Computed values

ZrMn6Ge6 in #191 / PBEsol+DMFT / maximum PM-phase persistent d-shell moment: 1.668 μB / max. d-shell μ_inst: 2.468 μB
ScNbGe, film with its surfaces parallel to the (001) planes, ≈7-Å-thick layer with the outermost Sc substituted by As, indices in the ordered crystal's lattice basis / PBEsol+DMFT / maximum PM-phase persistent d-shell moment: 0.048 μB / max. d-shell μ_inst: 1.677 μB / quasiparticle mass enhancement: 1.057